rev-vdW-DF2//r2SCAN+rVV10 predicts that TaCl5 on the bare (10-10) surface of wurtzite ZnO (coverage 0.75 per nm², intact) (remark: not checked against measurements; at best metastable, as a reacted form is lower in r2SCAN+rVV10; a bond of the surface opens) has an adsorption energy (negative if bound) of -3.37 eV. r2SCAN+rVV10//rev-vdW-DF2 gives atomic Zn on Zn-precovered Ru(0001) (15.7 Zn/nm²) (1.02 nm² cell) (remark: the same calculation in rev-vdW-DF2 missed its lab check on clean surfaces) an adsorption energy (negative if bound) of -0.95 eV and a change in adsorption energy from the clean surface (positive if weaker) of 1.12 eV. RPBE//rev-vdW-DF2 predicts that RuCl2(CO)3 adsorbed on the Al-terminated RuAl(100) surface precovered with 14.9 Al atoms/nm² (1.07 nm² cell) (remark: the same calculation in rev-vdW-DF2 missed its lab check on clean surfaces; it may split as it lands; the layer is metastable) has an adsorption energy (negative if bound) of -1.86 eV. RPBE-D3//r2SCAN+rVV10 predicts that trisilylamine adsorbed on bare monoclinic HfO2(001) (coverage 0.95 per nm², intact) (remark: not checked against measurements; the surface is metastable, as it has a lower form; at best metastable, as a reacted form is lower in r2SCAN+rVV10; a bond of the surface opens) has an adsorption energy (negative if bound) of -1.47 eV. rev-vdW-DF2 predicts that adsorbed CH3C(CH2)CH3 on the aluminum-terminated (001) surface of θ-phase CuAl2 precovered by 8.2 nitrogen atoms per square nanometer (1.46 nm² cell) (remark: this method missed its lab check on clean surfaces; the surface itself rearranges; the layer rearranges into a higher form than its reference, and a lower one may exist; the layer has a lower arrangement that the search missed; the search may have missed a lower arrangement of the layer; may include a further rebuilding of the surface) has an adsorption energy (negative if bound) of -1.38 eV and a change in adsorption energy from the clean surface (positive if weaker) of -0.41 eV. RPBE//rev-vdW-DF2 gives Al(CH3)3 adsorbed on Rh(111) precovered with 2.5 Me-amd per nm² (1.57 nm² cell, Me-amd: N,N'-dimethylacetamidinate) (remark: the same calculation in rev-vdW-DF2 missed its lab check on clean surfaces; an adsorbed state may be short-lived) an adsorption energy (negative if bound) of 0.87 eV. optB88-vdW//rev-vdW-DF2 predicts that I* on Ir(111) in the presence of 1.9 adsorbed MeCp per nm² (1.61 nm² cell) (remark: the same calculation in rev-vdW-DF2 missed its lab check on clean surfaces) has an adsorption energy (negative if bound) of -2.87 eV. optB88-vdW//rev-vdW-DF2 gives CH2CHNH2(ads) on CoSi2(110) with Co/Si termination (remark: the same calculation in rev-vdW-DF2 missed its lab check) an adsorption energy (negative if bound) of -1.55 eV and a formation energy (against CH4(g), NH3(g) and H2(g)) of 1.21 eV. rev-vdW-DF2 predicts that Ni(tmeda)Cl2 adsorbed on Ni/Si-terminated NiSi(111) precovered with 5.2 Cl per nm² (1.54 nm² cell, tmeda: tetramethylethylenediamine) (remark: this method missed its lab check on clean surfaces; the layer rearranges into a higher form than its reference, and a lower one may exist; the search may have missed a lower arrangement of the layer) has an adsorption energy (negative if bound) of -1.20 eV. r2SCAN+rVV10 predicts that WCl5 adsorbed on Si(111), with one Cl on each top Si atom (coverage 0.87 per nm², intact) (remark: not checked against measurements) has an adsorption energy (negative if bound) of -0.37 eV. rev-vdW-DF2 predicts that SiH4 adsorbed on Mo(110) precovered with 6.2 I per nm² (1.12 nm² cell) (remark: this method missed its lab check on clean surfaces; the layer rearranges into a higher form than its reference, and a lower one may exist; it may split as it lands) has an adsorption energy (negative if bound) of -0.37 eV. RPBE//rev-vdW-DF2 predicts that IrCl3 adsorbed on silicon-terminated IrSi(011) (lattice axes b < a < c) with a precoverage of 19.1 Ir per nm² (1.57 nm² cell) (remark: the same calculation in rev-vdW-DF2 missed its lab check on clean surfaces; the surface itself rearranges; an adsorbed state may be short-lived; it may split as it lands) has an adsorption energy (negative if bound) of -4.60 eV. HSE06-D3//r2SCAN+rVV10 predicts that N2 adsorbed on bare hexagonal La2O3(0001) (coverage 0.83 per nm², intact) has an adsorption energy (negative if bound) of -0.23 eV. r2SCAN+rVV10//rev-vdW-DF2 gives SiH2Cl2 adsorbed on Si-terminated C54-TiSi2(111) precovered with 3.9 (Cp) per nm² (1.82 nm² cell) (remark: the same calculation in rev-vdW-DF2 missed its lab check on clean surfaces; the layer has a lower arrangement that the search missed) an adsorption energy (negative if bound) of -0.37 eV. r2SCAN+rVV10 gives O3 adsorption complex on hydroxylated m-ZrO2(-111) (2.3 terminal OH/nm², 2.3 bridging OH/nm², 2.3 H2O/nm²) (coverage 0.75 per nm², intact) (remark: not checked against measurements) an adsorption energy (negative if bound) of -0.86 eV. RPBE//rev-vdW-DF2 predicts that Al(acac)I2 adsorbed on Ni2Al3(10-11) with Al termination (acac: acetylacetonate) (remark: the same calculation in rev-vdW-DF2 missed its lab check; some starts fell apart, so it may be short-lived) has an adsorption energy (negative if bound) of -0.91 eV and a formation energy (against Al(s), CH4(g), H2O(g), HI(g) and H2(g)) of 1.61 eV. vdW-DF2 predicts that ZrCp(NMe2)3 adsorbed on W(110), with half a layer of O in threefold hollows (2×1) (coverage 0.88 per nm², intact) (remark: not checked against measurements; at best metastable, as a reacted form is lower in r2SCAN+rVV10) has an adsorption energy (negative if bound) of -0.45 eV. rev-vdW-DF2//r2SCAN+rVV10 predicts that CHF3 adsorption on fluorinated bixbyite Y2O3(111), bridging F coverage 3.1 nm⁻² (coverage 0.52 per nm², intact) (remark: not checked against measurements) has an adsorption energy (negative if bound) of -0.51 eV. r2SCAN+rVV10 gives SiF2 adsorbed on bare cubic TaN(100), distorted (coverage 0.65 per nm², intact) (remark: this method missed its lab check; the thin slab distorts; the surface is metastable, as it has a lower form; a bond of the surface opens) an adsorption energy (negative if bound) of -5.04 eV. rev-vdW-DF2 predicts that AlH(CH3)Cl on Al-terminated NiAl(100) (remark: this method missed its lab check) has an adsorption energy (negative if bound) of -2.53 eV and a formation energy (against Al(s), CH4(g), HCl(g) and H2(g)) of -2.56 eV. rev-vdW-DF2//r2SCAN+rVV10 gives SiH2(NEt2)2 adsorbed on a free monolayer of h-BN (coverage 0.74 per nm², intact) (remark: not checked against measurements) an adsorption energy (negative if bound) of -0.60 eV. rev-vdW-DF2 predicts that Co(CO)4 on Co/Si-terminated CoSi(100) with 12.8 preadsorbed H atoms/nm² (1.17 nm² cell) (remark: this method missed its lab check on clean surfaces; the layer rearranges into a higher form than its reference, and a lower one may exist; it may split as it lands) has an adsorption energy (negative if bound) of -1.44 eV. optB88-vdW//rev-vdW-DF2 predicts that surface-bound CH2CHCHCH2 on (10-11)-oriented hexagonal MoSi2 with silicon termination (remark: the same calculation in rev-vdW-DF2 missed its lab check) has an adsorption energy (negative if bound) of -1.54 eV and a formation energy (against CH4(g) and H2(g)) of 3.16 eV. ωB97M-V//r2SCAN+rVV10 predicts that HBr adsorbed on AlN(10-10), with one OH on each top Al and one H on each top N (coverage 1.08 per nm², intact) (remark: not checked against measurements; the surface is metastable, as it has a lower form; at best metastable, as a reacted form is lower in r2SCAN+rVV10) has an adsorption energy (negative if bound) of -0.27 eV.